Computed values

crystal & symmetry & system & theory & result \\
\hline
Ti3MnRh2 & P4/mmm & - & DFT-HSE06 & density of electronic states g(E) within roughly 0.4 eV on either side of the Fermi level 0.485 states/eV per atom \\
Sr₂Cu₂CoO₂S₂ & I4/mmm, #139 & Ni dopant on a Cu site, 1 in 8 & DFT (LDA) & density of electronic states g(E) within roughly 0.4 eV on either side of the Fermi level 0.525 states/eV per atom; electron spin polarization in an energy window around E_F -63.91 %; net spin magnetic moment per cell 8.835 μB; largest local magnetic moment (spin contribution) 1.677 μB \\
WAl₅ & P6₃22, #182 & - & WC & density of electronic states g(E) within roughly 0.4 eV on either side of the Fermi level 0.176 states/eV per atom \\
Sc5RhAu4 & P4/mmm & - & rMS-RPBEl & density of electronic states g(E) within roughly 0.4 eV on either side of the Fermi level 0.652 states/eV per atom \\
Ti₄AuSbN₂ & P6̄m2, #187 & neutral Sb-site vacancy, 32-atom cell & DFT-HSE06 & density of electronic states g(E) within roughly 0.4 eV on either side of the Fermi level 0.468 states/eV per atom \\
IrAgCu₆ & P4/mmm, #123 & - & GAM & density of electronic states g(E) within roughly 0.4 eV on either side of the Fermi level 0.537 states/eV per atom \\
CaRuCoSi₂ & I4̄m2, #119 & - & DFT-HSE06 & density of electronic states g(E) within roughly 0.4 eV on either side of the Fermi level 0.364 states/eV per atom \\
ScCu5 & F-43m & neutral Sc vacancy, 48-atom cell & DFT-r2SCAN & density of electronic states g(E) within roughly 0.4 eV on either side of the Fermi level 0.512 states/eV per atom \\
Sc₃Co₂Si₃ & Cmcm, #63 & Zn dopant on a Si site (next to 3 Co, 5 Sc and 1 Si), 1 in 18 & r²SCAN+SOC & density of electronic states g(E) within roughly 0.4 eV on either side of the Fermi level 0.599 states/eV per atom \\
Ca₈PdAu₅ & I4̄, #82 & - & DFT-r2SCAN & density of electronic states g(E) within roughly 0.4 eV on either side of the Fermi level 0.501 states/eV per atom \\
La₃IrPd₂Sn₃ & P6̄2m, #189 & neutral Sn self-interstitial, 27-atom cell & DFT-r2SCAN & density of electronic states g(E) within roughly 0.4 eV on either side of the Fermi level 0.328 states/eV per atom \\
Pt3Ni5Ge3Si5 & Cm & - & DFT-HSE06 & density of electronic states g(E) within roughly 0.4 eV on either side of the Fermi level 0.241 states/eV per atom \\
rock-salt ScSe & Fm-3m & Pd substituting for Sc, 1 in 16 & DFT-r2SCAN & density of electronic states g(E) within roughly 0.4 eV on either side of the Fermi level 0.582 states/eV per atom \\
ordered Sn₀.₅Ge₀.₄Si₀.₁ & Cm, #8 & - & r²SCAN+D3(BJ)-ATM & density of electronic states g(E) within roughly 0.4 eV on either side of the Fermi level 0.037 states/eV per atom \\
ordered LaAg₂In₀.₅Ga₁.₅ & P4̄m2, #115 & Sn dopant on an In site, 1 in 4 & DFT-r2SCAN & density of electronic states g(E) within roughly 0.4 eV on either side of the Fermi level 0.546 states/eV per atom \\
L12 TaRh₃ & - & Fe dopant on a Ta site, 1 in 8 & HSE12 & density of electronic states g(E) within roughly 0.4 eV on either side of the Fermi level 0.329 states/eV per atom; electron spin polarization in an energy window around E_F 5.15 %; net spin magnetic moment per cell 4.771 μB; largest local magnetic moment (spin contribution) 3.952 μB \\